Simulation summary

When Pt₃Al₇ (space group Im3̄m, #229) (-1% equibiaxial strain in (110)) is calculated with PET-MAD-S 1.6 (machine-learned potential), the E_strain is 2.018 meV per atom and the average in-plane stress (σxx + σyy)/2 (tensile > 0) is -1.919 GPa.

We ran LDA on ScAlO₃ (space group R3c, #161) (+0.8% equibiaxial strain in (0001)) and found that its E_strain is 1.797 meV per atom and its average in-plane stress (σxx + σyy)/2 (tensile > 0) is 3.954 GPa.

When Hf₂TiWSi₈ (space group C222, #21) (applied [001]–[100] shear of +2.25%) is calculated with PET-OMAD-S (machine-learned potential), the E_strain is 2.232 meV per atom and the shear stress component is 2.207 GPa.

We ran PBE+D3(BJ) on InGaSe2 (space group P63mc) (-1.5% biaxial strain in the (0001) plane) and found that its E_strain is 3.869 meV per atom and its average in-plane stress (σxx + σyy)/2 (tensile > 0) is -1.466 GPa.